{"compound": "amorphous InGaZnO_x (In/Ga/Zn molar ratio 1/1/2)", "system": "O atom (bonded to 1 In, 1 Ga and 1 Zn at 1.83 to 2.07 Å), quenched structure 3, no defects", "method": "r2SCAN with semicore states", "remark": "such values missed their lab check; a learned potential made the glass", "¹⁷O NMR quadrupolar coupling parameter C_Q [MHz]": 5.23}
{"compound": "a-InGaZnO4 (low density, 5.24 g/cc)", "system": "O atom (of a hydroxyl; neighbours Ga at 1.84 Å (which has 4 O), Zn at 2.00 Å (4 O); H at 0.982 Å; 0.98 Å from the defect) at interstitial H (charge +1; as a hydroxyl; nearest metals Ga at 2.3 Å, Zn at 2.6 Å, Zn at 2.8 Å, Ga at 3.3 Å and In at 3.5 Å)", "method": "LAK ΔSCF on r2SCAN geometries", "remark": "a learned potential made the glass; without the cell's charged background, about 0.2 eV higher per unit of positive charge", "ΔEB(O 1s) with respect to the pristine-film O average [eV]": 1.95}
{"compound": "α-cristobalite SiO2(101) with 4.9 single silanols per nm²", "system": "Ru atom (in C7H9Ru; bonded to 5 C, and to 2 O of the surface) of the adsorbed product of the step O-H* + Ru(EtCp)(dmpd) → O-Ru(EtCp)* + Hdmpd (dmpd = 2,4-dimethylpentadienyl), coverage 0.61 per nm²", "method": "HSE06 ΔSCF on r2SCAN+rVV10 geometries", "remark": "its lab check passed, but had no case like this; its calibration, in a metal, may not carry over; the product may have lower forms; less sure for a transition metal in a compound", "Ru 3d5/2 core ionization energy (relative to the vacuum level of the surface with no adsorbate, calibrated using one experimental peak) [eV]": 286.27}
{"compound": "Cu at the (10-13)[1-210] symmetric tilt grain boundary in hcp Ru", "system": "1.5 solute atoms per nm²", "method": "RPBE", "remark": "the same calculation in r2SCAN missed its lab check", "min. E_seg, E(most stable segregation site) − E(most stable site in bulk Ru) [eV]": -0.56}
{"compound": "intermetallic Al6Re", "space_group": "Cmcm, orthorhombic", "system": "monocrystalline with (110) top facet, current flow along [1-10], zero surface specularity", "method": "r2SCAN + a Boltzmann size-effect model", "remark": "not checked against measurements; its bulk resistivity comes from a calculation that missed its lab check", "resistivity at 295 K for a film thickness of 5 nm [μΩ-cm]": 102, "resistivity at 295 K for a film thickness of 10 nm [μΩ-cm]": 83.8, "resistivity at 295 K for a film thickness of 20 nm [μΩ-cm]": 74.4}
{"compound": "bare Mo(110)", "system": "reaction MoO2(acac)2 → C10H13MoO6* + H* (by C-H scission; MoO2(acac)2 = bis(acetylacetonato)dioxomolybdenum) at a full inhibitor layer of bis(dimethylamino)dimethylsilane (bound by SiMe2(NMe2)2 → SiC6H17N2* + ½ H2; 2.0 per nm²), 1.54 nm² cell, gas at 10 Pa", "method": "transition-state theory on optB88-vdW//r2SCAN+rVV10", "remark": "not checked against measurements; the adsorbed precursor is ionized, so this holds only at about one per cell; the inhibitors move aside, over an unknown barrier; with estimated vibrations", "Arrhenius activation energy of the reaction from the adsorbed state at 250 °C [eV]": 0.81, "lg(k/s⁻¹) for the reaction starting from the adsorbed state, 250 °C": 1.6}
{"compound": "In-Zn-O in the amorphous phase (In:Zn at. ratio 1:2)", "system": "Zn atom (bonded to 4 O; 3.57 Å from the defect) at an O vacancy holding two H (charge +2; as one H on metal and a hydroxyl; the missing O was bonded to 2 In and 2 Zn; nearest metals Zn at 2.0 Å, In at 2.1 Å, In at 2.6 Å, Zn at 3.0 Å and Zn at 3.0 Å)", "method": "r2SCAN meta-GGA", "remark": "not checked against measurements; a learned potential made the glass; without the cell's charged background, about 0.2 eV higher per unit of positive charge; with the core hole its sign may differ", "initial-state zinc 1s core-electron binding energy minus its mean value in the film without defects [eV]": 0.08, "initial-state ΔBE(Zn 1s) vs. the same atom without the defect [eV]": 0.11}
{"compound": "CH adsorbed on N-terminated ε-TaN(10-11)", "method": "rev-vdW-DF2", "remark": "this method missed its lab check", "E_f (vs. CH4(g), H2(g)) [eV]": 0.24}
{"compound": "Ga-Zn-O in the amorphous phase (Ga:Zn at. ratio 2:1)", "system": "O atom (neighbours Ga at 1.83 Å (which has 3 O), Zn at 2.10 Å (4 O), Ga at 2.11 Å (5 O), Zn at 2.11 Å (4 O); 3.21 Å from the defect) at an O vacancy (charge +1; the missing O was bonded to 3 Ga; nearest metals Ga at 1.5 Å, Ga at 2.0 Å, Ga at 2.9 Å, Zn at 3.4 Å and Ga at 3.5 Å)", "method": "HSE06 on r2SCAN geometries", "remark": "a learned potential made the glass; this form is never the stable one in HSE06", "site-projected s spin magnetisation (PAW sphere) [electrons]": 0.005, "np↑ − np↓ within the atomic PAW sphere [electrons]": 0.096}
{"compound": "amorphous HfO2 surface bearing 6.7 OH groups per nm²", "system": "reaction O-H* + MoO2Cl2 → O-MoO2Cl* + HCl at a full inhibitor layer of aniline (bound by aniline + OH* → C6H6N* + H2O; 4.2 per nm²), less one molecule per cell,, 1.19 nm² slab cell, gas phase at 10 Pa", "method": "transition-state theory on optB88-vdW//r2SCAN+rVV10", "remark": "not checked against measurements; a higher saddle may lie on the way; one patch of a glass that a learned potential made; with estimated vibrations", "log10 of net reaction events per site per second at 250 °C, disregarding competing reactions": -0.1, "log10 of net reaction events per site per second at 400 °C, disregarding competing reactions": -0.3, "log10 of net reaction events per site per second at 550 °C, disregarding competing reactions": -0.5}
{"compound": "p(2×2) buckled-dimer reconstruction of clean Si(100)", "system": "band of the antisymmetric C-H stretch of CH3 bonded to N (the lower in wavenumber of 2 such; 2 modes per cell) at the reacting site after the step SiMe3(NMe2) → SiMe3* + NMe2*, cell covering 1.2 square nanometres", "method": "r2SCAN+rVV10", "remark": "not checked against measurements; this method's intensities are noisy on Si and Ge, and weak ones by twofold or more; the product may have lower forms", "infrared intensity I⊥ (per cell, field perpendicular to the surface plane) [km/mol]": 22}
{"compound": "interstitial hydrogen in amorphous indium gallium oxide (In:Ga = 3:1)", "system": "structure 7, 180 atoms per cell", "method": "HSE06 hybrid DFT", "remark": "a learned potential made the glass; the activation energy is too high, to judge by measurements", "long-range migration barrier from the lowest-energy site, charge state +1 [eV]": 1.27}
{"compound": "a single Ru adatom on fcc Co(111)", "method": "transition-state theory on RPBE", "remark": "the same calculation in r2SCAN+rVV10 missed its lab check on barriers", "single-path hopping rate in the most favorable direction at 25 °C [s⁻¹]": 3.2e+10, "single-path hopping rate in the most favorable direction at 100 °C [s⁻¹]": 7.4e+10}
{"compound": "clean (100)-oriented TiN surface", "system": "C atom (bonded to 2 H, C and Al, and to Ti of the surface) of intact adsorbed AlEt3, at a coverage of 0.86/nm²", "method": "RPBE ΔSCF on r2SCAN+rVV10 geometries", "remark": "its lab check passed, but had no case like this; the hole is probably overscreened in this small cell", "binding energy Eb of the carbon 1s level with respect to the Fermi energy after calibration to one experimental line [eV]": 284.64}
{"compound": "gas-phase reaction [W(OH)5]2 → 2 W(OH)5", "method": "ωB97M(2)//PBE0-D3(BJ)", "remark": "not checked against measurements; a ground state's spin is unsure", "reaction enthalpy for dissociation at 298 K [kJ mol⁻¹]": 116.6}
{"compound": "W native oxide, modeled as a-WO3 with 4.1 OH/nm²", "system": "tricarbonyl(trimethylenemethane)ruthenium adsorbed on a full inhibitor layer of (dimethylamino)trimethylsilane (bound by SiMe3(NMe2) + H* → SiC3H9* + C2H7N; 2.7 per nm²), cell footprint 1.46 nm²", "method": "transition-state theory on ωB97M-V//r2SCAN+rVV10", "remark": "not checked against measurements; one patch of a glass that a learned potential made; with estimated vibrations", "log10 of the molecular desorption rate constant in s⁻¹ at 150 °C": 12.8}
{"compound": "niobium monoarsenide", "space_group": "I41md, tetragonal", "system": "free-standing (001) slab, 1.77 nm thick,, 12-atomic-layer asymmetric slab, ordered O adsorption on the Nb-terminated top side at 8.3 × 10¹⁴ atoms/cm², 300 K, conduction along the high-conductance in-plane <100> axis", "method": "PBEsol on rescaled r2SCAN geometries", "remark": "not checked against measurements", "Sharvin conductance per width GSh/W at a Fermi-level offset of -0.2 eV [G₀/nm]": 7.39, "Sharvin conductance per width GSh/W at a Fermi-level offset of -0.1 eV [G₀/nm]": 6.99, "Sharvin conductance per width GSh/W at a Fermi-level offset of +0.1 eV [G₀/nm]": 5.22, "Sharvin conductance per width GSh/W at a Fermi-level offset of +0.2 eV [G₀/nm]": 5.49}
{"compound": "Cu", "space_group": "Fm-3m", "system": "solute Al on the (100) surface, unreconstructed, with the step along [011], on the vicinal (9 -1 1) surface with terraces 11.4 Å wide, one Al per 7.6 Å of step, with Al attached to the step as an adatom", "method": "GGA-PBEsol", "height h above the ideal (unrelaxed) step edge [Å]": -0.10, "signed horizontal distance from the ideal, unrelaxed step edge (downhill positive) [Å]": 2.45, "minimum Al-Cu distance [Å]": 2.43}
{"compound": "extra Ga atom in OSG (SiCOH) in which one quarter of the bridges are CH2", "system": "defect charge +1, EF at mid-gap, mean over cells (lowest-energy site in each)", "method": "HSE06 on r2SCAN geometries", "remark": "not checked against measurements; the glass is a bond-switching model", "solution energy with a gas-phase Ga atom as reference [eV]": -1.26}
{"compound": "seventh transition state in the aqueous cleavage of the Ge-O bond of GeCl3-OGeH3 (a cluster model of GeO2) by H2O2 (keeping its O-O bond)", "system": "3 further explicit waters, etchant at 1 mol/L, associative path; at this point: Ge-O breaks", "method": "B3LYP-D4/C-PCM", "Ge–O distance to the leaving group [Å]": 3.326, "absolute value of the imaginary frequency [cm^-1]": 42}
{"compound": "O vacancy in amorphous In–Ga–Zn–O with a cation ratio In:Ga:Zn of 2:1:3", "system": "O-In3Ga1 sites, averaged", "method": "r2SCAN meta-GGA", "remark": "a learned potential made the glass; not checked against measurements", "E − ⟨E⟩ over O sites at q = +2 [eV]": -0.12}
{"compound": "gas-phase dissociative electron attachment e⁻ + In(NMe2)3 → In(NMe2)2⁻ + NMe2", "method": "r2SCAN-D4//ωB97X-D3(BJ)", "remark": "not checked against measurements", "thermochemical threshold at 0 K [eV]": 0.00}
{"compound": "wurtzite gallium mononitride", "space_group": "P63mc, hexagonal", "system": "Hf at the Ga position, charge +1, atom: N with 3 Ga at 1.97 Å and 1 Hf at 2.04 Å, 2.0 Å from the defect", "method": "r2SCAN ΔSCF", "remark": "such values missed their lab check", "N 1s core-level binding energy shift from the defect-free crystal [eV]": 0.45, "N 1s BE shift due to initial-state effects, relative to the perfect lattice [eV]": 0.44, "core-hole screening component of the nitrogen 1s XPS chemical shift vs. the defect-free crystal [eV]": 0.01}
{"compound": "ruthenium monoaluminide", "space_group": "Pm-3m, cubic", "system": "Pd at the Ru position, rich conditions defined by equilibrium with the elemental solids or by vacancy formation energies falling to zero, other intermetallic or compound phases disregarded", "method": "r2SCAN meta-GGA", "remark": "not checked against measurements", "solution energy of Pd under Ru-rich conditions, relative to bulk Pd [eV]": -0.97, "solution energy of Pd under Al-rich conditions, relative to bulk Pd [eV]": -2.39}
{"compound": "Si-N bond breaking in silicon oxynitride (modeled by the cluster Si(NHSiH3)(OSiH3)(OH)-NHSiH3) by H2O with assistance from H3PO4 in aqueous solution", "system": "1 M etchant, 3 more waters treated explicitly, associative channel", "method": "ωB97M-V/SMD//B3LYP-D4", "remark": "this method missed its lab check; the change with temperature is unreliable; ωB97M-V's Si-N barriers are far below those from measured etch rates", "activation free energy at 80 °C (largest rise from the reactants or any earlier minimum) [kJ mol⁻¹]": 63.6, "log10 k (Eyring, per bond, k in s⁻¹, 80 °C, 1 M etchant)": 3.5, "activation free energy at 160 °C (largest rise from the reactants or any earlier minimum) [kJ mol⁻¹]": 81.7, "log10 k (Eyring, per bond, k in s⁻¹, 160 °C, 1 M etchant)": 3.1}
{"compound": "polar orthorhombic (Pca21) HfO2 with Be on 6.25% of the cation sites and compensating vacancies on 3.12% of the O sites", "system": "stress-free, one quasi-random Hf30Be2O62 cell, single domain, axis 1 the long one and 3 along the polarization as counted from fluorite", "method": "r2SCAN+rVV10", "remark": "not checked against measurements", "elastic constant C11 [GPa]": 347, "elastic constant C22 [GPa]": 381, "elastic constant C33 [GPa]": 387, "elastic constant C23 [GPa]": 129, "elastic constant C13 [GPa]": 111, "elastic constant C12 [GPa]": 136}
{"compound": "heterobilayer with PtS2 on top of polar CuInP2S6", "system": "polar layer strained into a √3×√3 on 1×1 coincidence cell at 30° rotation, its side without copper facing PtS2 and its dipole pointing the opposite way", "method": "HSE06 on r2SCAN+rVV10 geometries", "remark": "not checked against measurements", "VBO (PtS2 − polar layer) [eV]": 0.239, "E_VBM(PtS2) − E_vac(below the polar layer) [eV]": -6.317, "conduction band discontinuity, Ec(PtS2) − Ec(polar layer) [eV]": 0.004, "PtS2 CBM referenced to the vacuum level on the polar-layer side [eV]": -3.732}
{"compound": "outward diffusion of H at the Co/Si-terminated CoSi(100) surface", "system": "the most weakly bound atom of an adsorbed layer of 10.3 H atoms/nm² (8 per cell), with the others left on the surface, from its most stable site up to 2.15 Å deep to that on the surface", "method": "r2SCAN+rVV10 on rescaled rev-vdW-DF2 geometries", "remark": "not checked against measurements; the slab may have a lower magnetic state; metastable, as a structure with two adatoms bonded lies lower", "overall classical barrier height (ZPE excluded) [eV]": 0.02}
{"compound": "the gas-phase ligand exchange Ir(CH2CHCH2)(CO)3 + AlH3 → IrH(CO)3 + AlH2(CH2CHCH2)", "method": "transition-state theory with Eckart tunneling on PBE0-D3(BJ)//ωB97X-D3(BJ)", "remark": "not checked against measurements", "log₁₀ of the rate coefficient in cm³ molecule⁻¹ s⁻¹ at 100 °C in the high-pressure limit": -13.8, "log₁₀ of the rate coefficient in cm³ molecule⁻¹ s⁻¹ at 200 °C in the high-pressure limit": -13.7, "log₁₀ of the rate coefficient in cm³ molecule⁻¹ s⁻¹ at 300 °C in the high-pressure limit": -13.5, "log₁₀ of the rate coefficient in cm³ molecule⁻¹ s⁻¹ at 400 °C in the high-pressure limit": -13.4}
{"compound": "ZrO2 + 3.12 at.% Ga + 3.12 at.% Ta (cation basis), orthorhombic Pbca, antipolar", "system": "fully relaxed, single Zr30GaTaO64 SQS", "method": "r2SCAN+rVV10", "average Bader charge of Ga [e]": 2.02, "average Bader charge of Zr [e]": 2.69, "average Bader charge of Ta [e]": 3.04, "average Bader charge of O [e]": -1.34}
{"compound": "intermetallic LuCd2", "space_group": "P6/mmm, hexagonal", "method": "GGA-PBEsol", "remark": "the lattice has imaginary phonons at 295 K in one or more functionals", "cell parameter a [Å]": 4.8436, "c-axis lattice parameter [Å]": 3.2925}
{"compound": "wurtzite AlN", "space_group": "P63mc", "system": "interstitial N, charge +1, spin 1, about Cs symmetry, nucleus: Al with 4 N at 1.85 to 1.92 Å, 1.92 Å from the atom with the most spin", "method": "r2SCAN on HSE06 geometries", "remark": "the isotropic part lacks core polarization", "²⁷Al Fermi contact coupling A_iso [MHz]": 20.8, "b(²⁷Al) = (A∥ − A_iso)/2 [MHz]": 4.15}